Task: estimate the PBEsol result for ordered In₁.₅Ga₀.₅Ge₂O₇ [R3̄m, No. 166] (remark: doubtful: the cell and its end members may not have kept one structure).
Answer: ΔE_mix vs. Fd3̄m In₂Ge₂O₇ and Fd3̄m Ga₂Ge₂O₇ -4.920 meV atom⁻¹